Task: estimate the r2SCAN with HSE06 band edges result for a Ga dopant on a Bi site in Aurivillius-phase Ta2Bi2SrO9 in Cmc21 (in the growth that favours it most, with chemical potentials relative to the elements of -3.57 eV for Ga and -1.73 eV for Bi) (remark: a lower state may be missing; not checked against measurements).
Answer: E_form at the VBM (q = -1) 5.29 eV and E_form at the VBM (q = -2) 8.55 eV

Task: estimate the DFT-HSE06 result for a C dopant on a N site in Al7BN8 in Cm (an ordered alloy, on the 2a site with 1 B + 3 Al neighbours at a mean 1.83 Å, with the pure elements as reservoirs) (remark: not checked against measurements).
Answer: E_form at the VBM (q = -1) 6.19 eV

Q: What does r2SCAN+rVV10 with HSE06 band edges give for a Mo dopant on an In site in InAs (in the growth that favours it most, with chemical potentials relative to the elements of -0.35 eV for Mo and -0.43 eV for In) (remark: not checked against measurements)?
A: The E_form at the VBM (q = +3) is 2.52 eV, the E_form at the VBM (q = +1) is 1.65 eV and the formation energy with the Fermi level at midgap is 1.86 eV.

Q: What does r2SCAN with HSE06 band edges give for a Sn dopant on a B site in cubic BAs in F-43m (in the growth that favours it most, with chemical potentials relative to the elements of -0.16 eV for Sn and -0.24 eV for B) (remark: not converged with the cell's size; not checked against measurements)?
A: The E_form at the VBM (q = +1) is 2.77 eV and the formation energy with the Fermi level at midgap is 3.69 eV.

Task: estimate the r2SCAN+rVV10 with HSE06 band edges result for H on Sb's site in AlSb in F-43m (in the growth that favours it most, with chemical potentials relative to the elements of -0.71 eV for H and -0.48 eV for Sb) (remark: an unsure finite-size correction; not checked against measurements).
Answer: E_form at the VBM (q = -3) 7.52 eV and E_form at the VBM (q = -4) 9.42 eV

Task: estimate the r2SCAN+rVV10 with HSE06 band edges result for a Si dopant on a W site in 2H-WS2 in P63/mmc (in the growth that favours it most, with chemical potentials relative to the elements of -0.17 eV for Si and -0.66 eV for W) (remark: not checked against measurements).
Answer: E_form at the VBM (q = 0) 3.74 eV, E_form at the VBM (q = -1) 4.24 eV, E_form at the VBM (q = -2) 5.11 eV and formation energy with the Fermi level at midgap 3.45 eV

Q: What does r2SCAN with HSE06 band edges give for interstitial B in 4H-SiC in P63mc (in the growth that favours it most, with chemical potentials relative to the elements of -0.03 eV for B) (remark: a lower state may be missing; an unsure finite-size correction; not checked against measurements)?
A: The E_form at the VBM (q = +3) is 1.29 eV.

Task: estimate the r2SCAN+rVV10 with HSE06 band edges result for interstitial Ti in zinc-blende InP in F-43m (in the growth that favours it most, with chemical potentials relative to the elements of -1.98 eV for Ti) (remark: a lower state may be missing; an unsure finite-size correction; not checked against measurements).
Answer: E_form at the VBM (q = +3) 1.01 eV

Q: What does r2SCAN with HSE06 band edges give for an Ag dopant on a Ge site in zinc blende GeSi in F-43m (in the growth that favours it most, with chemical potentials relative to the elements of 0 eV for Ag and 0 eV for Ge) (remark: not checked against measurements)?
A: The E_form at the VBM (q = 0) is 2.57 eV, the E_form at the VBM (q = -1) is 3.16 eV, the E_form at the VBM (q = -2) is 4.13 eV, the E_form at the VBM (q = -3) is 5.72 eV and the formation energy with the Fermi level at midgap is 2.57 eV.

Q: What does r2SCAN+rVV10 with HSE06 band edges give for B on Te's site in rhombohedral Sb2Te3 in R-3m (on the 6c site with 3 Sb neighbours at a mean 3.00 Å, in the growth that favours it most, with chemical potentials relative to the elements of 0 eV for B and -0.22 eV for Te) (remark: an unsure finite-size correction; not checked against measurements)?
A: The E_form at the VBM (q = -2) is 3.14 eV, the E_form at the VBM (q = -3) is 3.50 eV and the formation energy with the Fermi level at midgap is 2.71 eV.

Task: estimate the r2SCAN with HSE06 band edges + a hydrogenic model with r2SCAN's band mass result for a Ge dopant on an In site in GaInZnO4 in R3m (in the growth that favours it most, with chemical potentials relative to the elements of 0 eV for Ge and -0.34 eV for In) (remark: not checked against measurements).
Answer: E_form at the VBM (q = 0) 0.90 eV

Task: estimate the r2SCAN with HSE06 band edges result for a Ti dopant on a Cu site in cuprite Cu2O (in the growth that favours it most, with chemical potentials relative to the elements of -6.86 eV for Ti and 0 eV for Cu) (remark: not checked against measurements).
Answer: E_form at the VBM (q = +2) 3.73 eV, E_form at the VBM (q = +1) 4.56 eV and formation energy with the Fermi level at midgap 5.58 eV

Q: What does r2SCAN with HSE06 band edges give for an Y dopant on a Ga site in α-Ga2O3 (in the growth that favours it most, with chemical potentials relative to the elements of -5.18 eV for Y and -0.17 eV for Ga) (remark: not checked against measurements)?
A: The E_form at the VBM (q = +2) is 1.29 eV, the E_form at the VBM (q = 0) is 1.90 eV and the formation energy with the Fermi level at midgap is 1.90 eV.

Q: What does r2SCAN with HSE06 band edges give for a Ge dopant on a Sn site in inverse spinel SnZn2O4 in P4122 (in the growth that favours it most, with chemical potentials relative to the elements of -0.12 eV for Ge and 0 eV for Sn) (remark: not checked against measurements)?
A: The E_form at the VBM (q = 0) is 0.18 eV and the formation energy with the Fermi level at midgap is 0.18 eV.

Task: estimate the r2SCAN with HSE06 band edges result for a Ge dopant on a Ti site in tetragonal TiBaO3 in P4mm (in the growth that favours it most, with chemical potentials relative to the elements of 0 eV for Ge and -4.54 eV for Ti) (remark: the perfect host is probably unstable at 0 K; not checked against measurements).
Answer: E_form at the VBM (q = +2) 0.32 eV, E_form at the VBM (q = 0) 0.75 eV, E_form at the VBM (q = -2) 7.76 eV and formation energy with the Fermi level at midgap 0.75 eV

Task: estimate the DFT-HSE06 result for a Co interstitial defect in Al7ScN8 in Cm (an ordered alloy, with the pure elements as reservoirs) (remark: a lower state may be missing; a hybrid suits this metal reservoir poorly; not checked against measurements).
Answer: E_form at the VBM (q = -1) 9.34 eV

Task: estimate the DFT-HSE06 result for an As dopant on an Al site in α-AlF3 in R-3c (with the pure elements as reservoirs) (remark: not checked against measurements).
Answer: E_form at the VBM (q = -3) 35.84 eV

Task: estimate the r2SCAN with HSE06 band edges result for a Ta interstitial defect in B-Nb2O5 (in the growth that favours it most, with chemical potentials relative to the elements of -2.84 eV for Ta) (remark: not converged with the cell's size; a lower state may be missing; the guest may have taken a host atom's site; not checked against measurements).
Answer: E_form at the VBM (q = +1) -2.11 eV

Task: estimate the r2SCAN with HSE06 band edges result for Mg on Be's site in wurtzite BeO in P63mc (in the growth that favours it most, with chemical potentials relative to the elements of -4.85 eV for Mg and -4.85 eV for Be) (remark: not converged with the cell's size; not checked against measurements).
Answer: E_form at the VBM (q = 0) 1.37 eV, E_form at the VBM (q = -1) 10.78 eV, E_form at the VBM (q = -2) 19.78 eV and formation energy with the Fermi level at midgap 1.37 eV

Q: What does r2SCAN with HSE06 band edges give for O on Si's site in beta-MoSi2 in P6222 (in the growth that favours it most, with chemical potentials relative to the elements of -4.29 eV for O and -0.49 eV for Si) (remark: an unsure finite-size correction; not checked against measurements)?
A: The E_form at the VBM (q = -2) is 4.22 eV and the E_form at the VBM (q = -4) is 4.54 eV.

Q: What does r2SCAN with HSE06 band edges give for a C dopant on a N site in InN (with chemical potentials relative to the elements of 0 eV for C and -0.2 eV for N) (remark: an unsure finite-size correction; the defect may not keep this charge in a larger cell; not checked against measurements)?
A: The E_form at the VBM (q = +1) is 3.26 eV.

Task: estimate the DFT-HSE06 result for a Si interstitial defect in AlIn3As4 in P-43m (an ordered alloy, with the pure elements as reservoirs) (remark: a lower state may be missing; the guest may have taken a host atom's site; not checked against measurements).
Answer: E_form at the VBM (q = +4) 1.26 eV

Task: estimate the DFT-HSE06 result for a Ta interstitial defect in GaN (with the pure elements as reservoirs) (remark: a lower state may be missing; a hybrid suits this metal reservoir poorly; not checked against measurements).
Answer: E_form at the VBM (q = +1) 6.49 eV

Task: estimate the r2SCAN with HSE06 band edges result for Ga on Al's site in zinc-blende AlP in F-43m (in the growth that favours it most, with chemical potentials relative to the elements of -1.05 eV for Ga and -1.49 eV for Al) (remark: not checked against measurements).
Answer: E_form at the VBM (q = 0) 0.02 eV and formation energy with the Fermi level at midgap 0.02 eV